## rhombohedral Ca$_4$MgIn$_3$ (R$\bar{3}$m, No. 166), magnesium-site tin, 1 in 4
MS-B86bl results
average DOS within approximately ±0.4 eV of the Fermi level: 0.475 states/eV per atom

## orthorhombic CaH$_2$F$_4$ (Fddd, No. 70), (010) face, 5.0 Å film
PBEsol results
surface formation energy: 0.34 J/m2

## YbCoO3 (Pnma), (100) surface, 10.8 Å film
HSE06 results
remark: doubtful: it includes the strain energy of another functional's geometry
surface formation energy: 1.84 J/m2

## Cd2HgZnSe4 (Amm2), neutral Cd vacancy, 32-atom cell, from the pure elements
PBEsol results
energy of formation: 2.83 eV

## monoclinic Cs$_2$BaCd$_2$Se$_4$ (C2/m, No. 12), (010) face, 8.9 Å film
SevenNet-0+D3(BJ) (machine-learned potential) results
surface formation energy: 0.47 J/m2

## hexagonal Y$_3$PdZn$_3$Ge$_2$ (P$\bar{6}$2m, No. 189), (10$\bar{1}$0) face, 5.9 Å film
HSE06 results
calculated E$_g$: 0.00 eV

## rhombohedral B$_4$PAsSb$_2$ (R3m, No. 160), (11$\bar{2}$0) face, 8.7 Å film
r2SCAN+SOC results
remark: doubtful: it includes the strain energy of another functional's geometry
surface formation energy: 1.22 J/m2

## orthorhombic Sr$_2$Au$_3$Al (Pmm2, No. 25)
PBEsol results
average DOS within approximately ±0.4 eV of the Fermi level: 0.533 states/eV per atom
arithmetic mean of the Voigt and Reuss shear moduli: 18.43 GPa
E$_{Hill}$: 49.75 GPa
ν$_{VRH}$: 0.349
polycrystalline longitudinal elastic wave velocity v$_l$: 2.988 km/s
isotropic aggregate V$_S$: 1.438 km/s

## tetragonal NbIr$_4$Al$_5$ (P4/mmm, No. 123), (110) face, 8.4 Å film
optB88-vdW results
work function Φ: 5.09 eV

## tetragonal WIr$_2$In (P4/mmm, No. 123), (110) face, 12.1 Å film
HSE06 results
average DOS within approximately ±0.2 eV of the Fermi level: 0.444 states/eV per atom

## UMoC2 (Pnma), W substituting for Mo, 12.5% W
r2SCAN results
average DOS within approximately ±0.4 eV of the Fermi level: 0.939 states/eV per atom

## tetragonal NbVCo$_2$ (P4/mmm, No. 123), (110) face, 3.9 Å film
r2SCAN results
remark: doubtful
work function Φ: 4.24 eV

## trigonal ScIn$_2$N$_3$ (P$\bar{3}$m1, No. 164), (10$\bar{1}$0) face, 11.3 Å film
LDA results
work function Φ: 5.34 eV

## tetragonal SrAuAs (I4$_1$md, No. 109), (110) face, 6.2 Å film
PBEsol results
calculated lowest direct band-gap energy E$_{dir}$: 0.578 eV

## monoclinic ordered K$_{1.5}$Na$_{0.5}$CuAs (Pm, No. 6), neutral sodium-site vacancy, 32-atom cell
SOGGA11 results
calculated max. energy gap near E$_F$: 1.142 eV
calculated E$_{LUMO}$ − E$_{HOMO}$: 0.000 eV

## cubic LaYRu$_4$ (F$\bar{4}$3m, No. 216), ruthenium-site platinum, 1 in 16
LDA results
remark: doubtful: it includes the strain energy of another functional's geometry
substitutional energy: -1.68 eV

## IrAlF6 (R-3), (10-10) surface, 7.1 Å film
PBEsol results
conduction band minimum below the vacuum level: 6.43 eV

## tetragonal ordered Hf$_{0.5}$Zr$_{0.5}$GeAs (P4mm, No. 99)
optB88-vdW results
average DOS within approximately ±0.4 eV of the Fermi level: 0.345 states/eV per atom

## orthorhombic Cd$_6$SSe$_2$Te$_3$ (C222, No. 21), selenium-site iodine, 1 in 4
rVV10 results
calculated max. energy gap near E$_F$: 0.284 eV
calculated E$_{LUMO}$ − E$_{HOMO}$: 0.000 eV

## trigonal ordered Rb$_{0.5}$K$_{2.5}$As (P3m1, No. 156), (11$\bar{2}$0) face, 11.5 Å film
r2SCAN results
surface formation energy: 0.27 J/m2

## RbCrVCl$_6$, (11$\bar{2}$0) thin film, about 9 Å thick, with Br for the outermost Cl
r2SCAN results
conduction band minimum below the vacuum level: 5.31 eV

## potassium cuprate(III), (100) thin film, about 9 Å thick, with Na for the outermost K
HSE06 results
ionisation energy: 5.88 eV

## monoclinic FePdSb$_4$ (P2$_1$/c, No. 14)
r2SCAN results
average DOS within approximately ±0.4 eV of the Fermi level: 0.572 states/eV per atom

## rhombohedral HfNb$_3$WC$_5$ (R3m, No. 160), hafnium-site vanadium, 1 in 4
HSE06 results
remark: doubtful: the cells may differ in a second way, such as a distortion that only some of them made, so their differences needn't come from the stated change
substitutional energy: 1.70 eV

## ilmenite-type ZnGeO3 (R-3), Bi substituting for Zn, 1 in 8
r2SCAN results
substitutional energy: 4.49 eV

## monoclinic PoHgSe$_2$ (C2/m, No. 12), 2D sheet, 2 layers
MGGAC results
average electron effective mass: 0.41 m_e

## Mg$_2$ScSn$_3$, (100) thin film, about 9 Å thick ({110} on the underlying tetragonal axes), with In for the outermost Mg
HSE06 results
average DOS within approximately ±0.2 eV of the Fermi level: 0.460 states/eV per atom

## Mo2STe3 (C2/m), sheet, 3 layers
rVV10 results
remark: doubtful
conduction band minimum below the vacuum level: 4.46 eV

## TiNbC (R3m), Si substituting for C (site 2 of 2), 1 in 8
mBEEF results
remark: doubtful: it includes the strain energy of another functional's geometry
substitutional energy: 3.11 eV

## monoclinic V$_2$OF$_4$ (C2/c, No. 15)
HSE06 results
magnetic moment: 0.57 Bohr magnetons per atom

## tetragonal Ta$_2$Ni$_3$ (P4/nmm, No. 129), (110) face, 4.4 Å film
MACE-MPA-0 (machine-learned potential) results
surface formation energy: 1.89 J/m2

## trigonal La$_3$AgAl$_3$Ge$_2$ (P31m, No. 157), neutral silver on the aluminum site, 27-atom cell, from the pure elements
N12 results
remark: doubtful: it includes the strain energy of another functional's geometry
energy of formation: 0.22 eV